Calculated properties

formula	symmetry	system	functional	remark	E$_{surf}$ [J m⁻²]	experimental value
SrBiAs	Cmcm, #63	(001) face, film thickness 10.8 Å	HSE12	doubtful: it includes the strain energy of another functional's geometry	0.42	-
ScZr$_{2}$Ni$_{2}$	P4/mbm, #127	(101) face, film thickness 10.4 Å	hybrid DFT (HSE06)	doubtful: it includes the strain energy of another functional's geometry	1.76	-
tetragonal TlS	I4/mcm	(101) surface, 5.1 Å film	DFT (r2SCAN)	-	0.23	-
Y$_{2}$ZrP$_{3}$	I4/mmm, #139	(100) face, film thickness 5.8 Å	HSEsol+SOC	doubtful: it includes the strain energy of another functional's geometry	1.76	-
Ti$_{2}$GaN	R3m, #160	(11$\bar{2}$0) face, film thickness 7.4 Å	DFT-PBEsol	-	2.40	-
CrB-type VB	Cmcm	(100) surface, 4.5 Å film	SCAN+rVV10	doubtful: it includes the strain energy of another functional's geometry	4.81	-
In$_{2}$Al$_{2}$P$_{3}$As	P3m1, #156	(11$\bar{2}$0) face, film thickness 4.0 Å	CHGNet 0.3.0 (machine-learned potential)	-	0.32	-
Hf$_{3}$PtCu$_{2}$Zn$_{3}$	P$\bar{6}$2m, #189	(10$\bar{1}$0) face, film thickness 5.9 Å	r2SCAN+SOC	doubtful: it includes the strain energy of another functional's geometry	2.26	-
Ti$_{2}$NbCN$_{2}$	I4mm, #107	(110) face, film thickness 4.3 Å	r2SCAN+SOC	-	1.57	-
PtAg$_{5}$	P$\bar{6}$2m, #189	(10$\bar{1}$0) face, film thickness 17.0 Å	r2SCAN+SOC	doubtful: it includes the strain energy of another functional's geometry	1.07	-
potassium dithiomolybdate (K$_{2}$MoO$_{2}$S$_{2}$)	C2/c, #15	(001) face, film thickness 4.1 Å	DFT (r2SCAN)	-	0.17	-
V$_{4}$Ru$_{4}$Ni$_{5}$	I4/m, #87	(101) face, film thickness 10.4 Å	HISS	doubtful: it includes the strain energy of another functional's geometry	2.80	-
ordered HfAs$_{0.5}$P$_{0.5}$	R3m, #160	(11$\bar{2}$0) face, film thickness 9.1 Å	DFT (r2SCAN)	-	1.84	-
ordered InP$_{0.4}$Sb$_{0.6}$	Immm, #71	(010) face, film thickness 8.7 Å	SevenNet-l3i5 (machine-learned potential)	-	0.31	-
TiCoAs	Pnma	(010) surface, 7.3 Å film	r2SCAN+rVV10	-	2.53	-
Ti$_{2}$Te	I4/mmm, #139	(101) face, film thickness 13.0 Å	mBEEF	doubtful: it includes the strain energy of another functional's geometry	1.63	-
InGa$_{2}$AlS$_{6}$	C2/c, #15	(001) face, film thickness 9.3 Å	DFT (LDA)	doubtful: it includes the strain energy of another functional's geometry	0.59	-
Cs$_{2}$ScAgF$_{6}$	Fm$\bar{3}$m, #225	(110) face, film thickness 12.6 Å	PET-MAD-S 1.6 (machine-learned potential)	-	0.40	-
KAuTe$_{2}$	P4/mbm, #127	(100) face, film thickness 8.0 Å	DFT (r2SCAN)	-	0.15	-
FeNi$_{6}$	R$\bar{3}$, #148	(10$\bar{1}$1) face, film thickness 4.1 Å	r2SCAN+rVV10	-	2.91	-
FeCo$_{4}$Ni$_{3}$	R3m, #160	(11$\bar{2}$0) face, film thickness 4.9 Å	MACE-MPA-0 (machine-learned potential)	-	2.45	-
WPt5Zn4	P4/mmm	(110) surface, 3.9 Å film	r2SCAN+rVV10	-	2.30	-
La$_{2}$Cu$_{6}$P$_{3}$	P$\bar{6}$2m, #189	(10$\bar{1}$0) face, film thickness 18.5 Å	DFT (LDA)	doubtful: it includes the strain energy of another functional's geometry	1.08	-
Ta$_{8}$Nb$_{5}$	P$\bar{1}$, #2	(100) face, film thickness 10.5 Å	DFT (r2SCAN)	-	2.60	-
CdC$_{4}$N$_{2}$H$_{4}$Cl$_{2}$	C2/m, #12	(100) face, film thickness 5.8 Å	hybrid DFT (HSE06)	-	0.05	-
TaSi	P2$_{1}$3, #198	(001) face, film thickness 5.0 Å	DFT (r2SCAN)	-	2.23	-
In3GaPAs3	P3m1	(11-20) surface, 6.3 Å film	DFT (r2SCAN)	-	0.58	-
Ba2PtAl2	R-3m	(11-20) surface, 8.6 Å film	PET-OMAD-S (machine-learned potential)	-	0.62	-
A15 iron	-	(001) face, film thickness 5.0 Å	r2SCAN+rVV10	doubtful: it includes the strain energy of another functional's geometry	2.71	Fe (Im-3m): mean surface energy = 2.17 J/m²
ordered Ti$_{2}$Ge$_{0.5}$Si$_{0.5}$	P4/mcc, #124	(101) face, film thickness 5.8 Å	r2SCAN+SOC	doubtful: it includes the strain energy of another functional's geometry	2.11	-
TaPd$_{3}$	Pmmn, #59	(100) face, film thickness 11.3 Å	rev-vdW-DF2	doubtful: it includes the strain energy of another functional's geometry	2.12	-
Ti2In	Cmcm	(010) surface, 14.4 Å film	hybrid DFT (HSE06)	doubtful: it includes the strain energy of another functional's geometry	1.59	-